Computed values

Formula & Symmetry & Case & Theory & Remark & Phonon frequency (below which 50% of the heat is carried) [THz] & Phonon mean free path (below which 50% of the heat is carried) [nm] \\
\hline
wurtzite ZnO & - & Mn replacing Zn (Mn$_{Zn}$), charge +1, 4 unpaired electrons, no free-carrier scattering, 1e20 defects/cm³, 300 K, relaxation-time approximation & r2SCAN + T-matrix and Boltzmann transport & this method missed its lab check on dopants that give free carriers; the defect's scattering is probably a little low; leaves out scattering by the defect's spin or reorientation & 2.2 & 77 \\
α-Ga$_2$O$_3$ & R$\bar{3}$c, #167 & Cl replacing O (Cl$_{O}$), charge +1, no free-carrier scattering, 1e20 defects/cm³, 300 K, relaxation-time approximation & r2SCAN + T-matrix and Boltzmann transport & this method missed its lab check on dopants that give free carriers; the defect's scattering is probably a little low & 2.5 & 68 \\